CrInNa2O4 (P2/m, no. 10) was studied in r²SCAN+U, where its distance to the next valence band of its spin equals 0.00 eV.
VSe2F5 (P-1, no. 2) was studied in r²SCAN+U+rVV10, where its distance to the next valence band of its spin equals 0.15 eV.
Na3LiMo2O6 (P-1) was studied in r²SCAN+U, where its distance to the next valence band of its spin equals 0.19 eV.
Within r²SCAN+U, CoZnBaF6 (C2/c, no. 15) is found to have a distance to the next valence band of its spin of 0.00 eV and a distance to the valence top of the other spin of 0.86 eV.
Within r²SCAN+U+rVV10, CrO(OH) (R3m) is found to have a distance to the next valence band of its spin of 0.59 eV.
Within r²SCAN+rVV10, TcRb2I2Br4 (C2/m, no. 12) is found to have a distance to the next valence band of its spin of 0.00 eV.
Within DFT (r2SCAN), AmFr2O4 (I4/mmm, no. 139) is found to have a distance to the next valence band of its spin of 0.15 eV.
Within DFT (r2SCAN), MnMgS2 (R3m, no. 160) is found to have a distance to the next valence band of its spin of 0.13 eV.